low quartz (silica), vacant Si site adjacent to a H interstitial, charge 0, spin 1/2, about C1 symmetry, nucleus: O with 1 O at 1.33 Å and 1 Si at 1.71 Å, part of the defect, 1.33 Å from the atom with the most spin
functional: HSE06 hybrid DFT
¹⁷O Fermi contact term: -25.5 MHz
oxygen-17 anisotropic hyperfine constant b, defined by A∥ = a + 2b: -49.2 MHz
eQV_zz/h at the ¹⁷O nucleus: -12.8 MHz
EFG asymmetry parameter η: 0.20
Voronoi atomic spin population ρ: 0.257 electrons
site-projected net spin of s character (PAW sphere): 0.004 electrons

monoclinic hafnium oxide, Y dopant on a Hf site, charge +1, spin 1, about C1 symmetry, nucleus: O with 3 Hf at 2.04 to 2.16 Å, 2.7 Å from the atom with the most spin
functional: HSE06 hybrid DFT
remark: a lower, rearranged state exists
¹⁷O Fermi contact term: -6.44 MHz
oxygen-17 anisotropic hyperfine constant b, defined by A∥ = a + 2b: -6.31 MHz
eQV_zz/h at the ¹⁷O nucleus: -1.38 MHz
EFG asymmetry parameter η: 0.62
Voronoi atomic spin population ρ: 0.073 electrons
site-projected net spin of s character (PAW sphere): 0.002 electrons

theta-alumina (C2/m, monoclinic), vacant Al site, charge -1, spin 1, on the Al site with 4 O at a mean 1.77 Å, about C2h symmetry, nucleus: O with 2 Al at 1.89 Å, with the most spin, mean of 2 alike
functional: DD-PBE0 on HSE06 geometries
¹⁷O Fermi contact term: -27.6 MHz
oxygen-17 anisotropic hyperfine constant b, defined by A∥ = a + 2b: -67.6 MHz
eQV_zz/h at the ¹⁷O nucleus: -15.7 MHz
Voronoi atomic spin population ρ: 0.918 electrons